Relaxed structures from a DFT study of the gas-phase ligand exchange ScBr3 + Ga(CH3)3 → Sc(CH3)Br2 + Ga(CH3)2Br

They can include metastable forms and fragments. Learned potentials proposed many of the starting structures.

An intermediate (3 Br, 3 C, 1 Ga, 9 H and 1 Sc atoms, singlet), relaxed in ωB97X-D3(BJ):
17
pbc="F F F"
Sc -1.768 -0.234 1.499
Br -0.918 -2.31 0.373
Br -3.766 0.641 0.438
Br -1.821 -0.441 3.917
Ga 0.451 -0.3 -0.515
C -0.043 1.124 0.974
H 0.2 0.95 2.043
H 0.772 1.772 0.618
H -0.937 1.784 0.903
C -0.476 0.146 -2.182
H -0.345 -0.651 -2.93
H -1.554 0.283 -2.011
H -0.078 1.081 -2.611
C 2.293 -0.875 -0.178
H 3.006 -0.072 -0.427
H 2.549 -1.753 -0.791
H 2.434 -1.144 0.88

The reactants' complex (3 Br, 3 C, 1 Ga, 9 H and 1 Sc atoms, singlet), relaxed in ωB97X-D3(BJ):
17
pbc="F F F"
Sc 0.478 2.534 -1.929
Br -1.739 2.757 -2.909
Br 2.216 1.651 -3.387
Br 1.153 4.248 -0.337
Ga -0.174 -0.951 0.725
C -2.054 -1.352 1.072
H -2.2 -2.344 1.523
H -2.644 -1.293 0.143
H -2.47 -0.599 1.763
C 0.139 0.654 -0.455
H -0.076 0.279 -1.473
H -0.588 1.42 -0.13
H 1.192 0.956 -0.323
C 1.439 -1.865 1.341
H 1.221 -2.779 1.911
H 2.078 -2.128 0.483
H 2.029 -1.188 1.982
